Task: estimate the ωB97M-V//r2SCAN+rVV10 result for diethylzinc adsorbed on amorphous HfO₂ with 6.7 OH/nm² (1.19 nm² cell) (remark: not checked against measurements; one patch of a glass that a learned potential made).
Answer: molecular adsorption energy (negative if bound) -1.09 eV

Task: estimate the r2SCAN+rVV10 result for H2 adsorbed on a full inhibitor layer of ethanol (bound by EtOH + OH* → C2H5O* + H2O; 5.7 per nm²) on Co native oxide surface model: wurtzite CoO(0001), 5.7 OH/nm², all bridging (1.40 nm² cell) (remark: this method missed its lab check on layers' densities and losses; includes a rearrangement of the surface; the reference surface relaxed to a lower form).
Answer: molecular adsorption energy (negative if bound) -0.04 eV